Computed values

Q: What does r2SCAN+rVV10 give for SrN4 (space group I41/amd)?
A: The net magnetic moment is 0.0 μB/atom.

Task: estimate the r2SCAN result for Ca<sub>8</sub>Ga<sub>12</sub>O<sub>25</sub>(O<sub>2</sub>) (space group Cmm2).
Answer: depth of the self-trapped hole's level 2.81 eV, hole self-trapping energy 1.39 eV and depth of the level of a hole self-trapped on O 2.81 eV

Q: What does r2SCAN give for Mo<sub>2</sub>OsIr<sub>2</sub>N (space group P3m1)?
A: The shear modulus is 193 GPa and the Young's modulus is 492 GPa.

Task: estimate the r2SCAN result for Nb2Si3Te (space group P4mm).
Answer: density 6.45 g/cm³, energy above competing phases 104 meV/atom, cohesive energy 5.31 eV/atom and states at Fermi level 0.15 per eV per atom

Task: estimate the r2SCAN+rVV10 result for the BiTa<sub>6</sub>O<sub>10</sub>(AsO<sub>4</sub>)<sub>5</sub> (001) surface (space group P1) (remark: a learned potential puts a cut that couldn't be used 0.07 J/m² lower).
Answer: semilocal electron affinity 7.75 eV and semilocal ionisation energy 9.78 eV

Task: estimate the r2SCAN result for lanthanum iridium iodide (La2IrI2) (space group #38) (without spin polarization).
Answer: formation energy -1.2 eV/atom

Task: estimate the r2SCAN result for the Zr<sub>2</sub>NbGe<sub>2</sub> (211) surface (space group P4/mbm).
Answer: work function 4.0 eV

Task: estimate the r2SCAN result for the HfPt<sub>5</sub>Be (112) surface (space group P4/mmm).
Answer: work function 5.2 eV